Q: What does HSE06 give for an As–Li defect pair (As_N–Li_Ga) in wurtzite GaN (P6_3mc, hexagonal) (remark: As_N–Li_Ga(+2) can rearrange into a lower defect; As_N–Li_Ga(+2) has rearranged away from the named sites; As_N–Li_Ga can rearrange into a lower defect)?
A: The binding energy E_b (As_N^+ + Li_Ga^+ → (As_N–Li_Ga)^2+, positive = bound) is 3.78 eV.

Task: estimate the r2SCAN result for SrGeO3 (Pm-3m, cubic).
Answer: formation energy relative to the convex hull 84 meV atom⁻¹, cohesive energy 5.28 eV atom⁻¹ and ρ 6.29 g/cm3
As measured, SrGeO3 (triclinic, P-1) has a density of 4.47 g/cm³ (direct density measurement).

Task: estimate the r2SCAN result for In5Ba5O12 (P-1, triclinic).
Answer: distance between the nearest indium and oxygen atoms 2.08 Å and distance between the nearest barium and oxygen atoms 2.63 Å

Task: estimate the HSE06 result for Zr hopping between interstitial positions in diamond-cubic Ge (+2 charge state, unpaired electrons: 2).
Answer: migration barrier for 3D diffusion 1.67 eV

Task: estimate the r2SCAN+rVV10 with HSE06 band edges result for the As self-interstitial in CuAu-ordered GaSb0.5As0.5.
Answer: E_ZPL (hole capture, initial charge -1) 0.34 eV, E_rel (h⁺ capture at q = -1) 0.15 eV, mean phonon energy of the q → q + 1 hole-capture transition with q = -1 18 meV, HR factor S, lower limit (h⁺ capture, charge state -1) 8.5 and classical hole capture barrier (q = -1) 0.06 eV

Q: What does HSE06 give for a substitutional K impurity at the Ba site in CaAl2Si2-type Mg2BaAs2?
A: The (0/−) thermodynamic transition level above the valence band edge is 0.04 eV and the (0/−) thermodynamic transition level below the conduction band edge is 1.63 eV.

Task: estimate the r2SCAN result for a disordered solid solution of Ca3Ge0.476Sn0.524O (Pm-3m, cubic).
Answer: heat of formation -1.77 eV atom⁻¹

Q: What does r2SCAN with HSE06 band edges give for a Ca antisite on the Sc site in Sc2CaO4 (Fd-3m, cubic) (in the growth that favours it most) (remark: further charges may be stable)?
A: The ΔE_f(q = +1) with the Fermi energy at the VBM is 2.58 eV, the ΔE_f(q = 0) with the Fermi energy at the VBM is 1.99 eV and the ΔE_f(q = -1) with the Fermi energy at the VBM is 2.83 eV.

Task: estimate the r2SCAN result for the RhCoBaGe2 (101) surface (I-4m2, tetragonal) (terminated by Ge over Rh).
Answer: WF 4.22 eV

Task: estimate the r2SCAN+rVV10 result for CdSnAsP (I212121).
Answer: formation energy relative to the convex hull 4 meV atom⁻¹, cohesive energy 3.02 eV atom⁻¹, ρ 5.27 g/cm3 and formation energy with SOC -0.167 eV atom⁻¹

Task: estimate the r2SCAN with HSE06 band edges result for a substitutional Co impurity at the Ga site in CuAu-ordered Ga0.5Al0.5As.
Answer: unpaired-spin count for q = 0 2 and unpaired-spin count for q = -1 3

Q: What does r2SCAN give for the Cr5ZrP3 (10-1) surface (P2_1/m, monoclinic) (terminated by Zr over 2 Cr)?
A: The WF is 3.35 eV.

Q: What does r2SCAN give for the MnSi2 (101) surface (P4/mmm, tetragonal) (terminated by Si over Mn)?
A: The Δz of surface Si (positive away from the slab center) is -0.20 Å.

Q: What does DD-RSH-CAM give for a missing Sb atom in AgMgSb (I-4c2, tetragonal) (remark: further charges may be stable)?
A: The (+/0) thermodynamic transition level above the valence band edge is 0.15 eV and the (+/0) thermodynamic transition level below the conduction band edge is 0.00 eV.

Task: estimate the r2SCAN+rVV10 result for BaAs2F8 (C2/m, monoclinic).
Answer: exfoliation energy (E_exf) 23.7 meV/Å², per-atom exfoliation energy 51 meV atom⁻¹, exfoliation energy without layer relaxation 28.5 meV/Å² and depth of the monolayer valence band maximum below the vacuum level 7.71 eV

Q: What does HSE06 give for O on P's site in HgP2 (P43212) (site 8b at 0.02 0.02 0.63) (remark: further charges may be stable)?
A: The (+/−) thermodynamic transition level above the valence band edge is 1.06 eV and the (+/−) thermodynamic transition level below the conduction band edge is 0.76 eV.

Q: What does r2SCAN give for a neutral N vacancy in CaMg3SiN4 (I41/a) (site 16f at 0.09 0.42 0.18, N-rich)?
A: The unrelaxed defect formation energy is 4.82 eV and the net moment change is 1 μ_B.

Q: What does HSE06 give for the Th3N4 (0001) surface (R-3m, rhombohedral) (terminated by N over Th, from the bulk band edges)?
A: The E_vac − E_CBM is 2.47 eV.

Q: What does r2SCAN+rVV10 give for the antiperovskite AlLa3N (100) surface (Pm-3m, cubic) (terminated by LaAl over La2N and, on the other side, terminated by La2N over LaAl)?
A: The average surface energy is 1.02 J m⁻² and the mean surface stress (f_xx + f_yy)/2 (tension positive) is 1.1 N/m.

Task: estimate the HSE06 result for Nb on Ti's site next to a vacancy of Ti in rutile TiO2 (P42/mnm) (remark: sensitive to the host's soft mode; shallow levels aren't counted).
Answer: minimum stable charge -3 e

Q: What does r2SCAN+U give for CoB2O4 (C2/c, monoclinic)?
A: The formation energy relative to the convex hull is 47 meV atom⁻¹ and the ρ is 4.35 g/cm3.

Q: What does r2SCAN+rVV10 with HSE06 band edges give for a substitutional Li impurity at the Mg site in ordered Mg0.5Cd0.5Te (Cm, monoclinic) (site 2a at 0.25 0 0.75, in the growth that favours it most)?
A: The ΔE_f(q = +1) with the Fermi energy at the VBM is 1.36 eV, the ΔE_f(q = 0) with the Fermi energy at the VBM is 1.29 eV and the ΔE_f(q = -1) with the Fermi energy at the VBM is 1.39 eV.

Q: What does r2SCAN with HSE06 band edges give for Al on Zr's site in ZrF4 (P21/c) (remark: further charges may be stable)?
A: The (0/−) thermodynamic transition level above the valence band edge is 2.41 eV and the (0/−) thermodynamic transition level below the conduction band edge is 5.43 eV.

Task: estimate the r2SCAN+rVV10 with HSE06 band edges result for a substitutional Te impurity at the Sb site in stibnite-type BiSbSe3 (in the growth that favours it most).
Answer: ΔE_f(q = +1) with the Fermi energy at the VBM -0.47 eV, ΔE_f(q = 0) with the Fermi energy at the VBM 0.70 eV and ΔE_f(q = -1) with the Fermi energy at the VBM 1.67 eV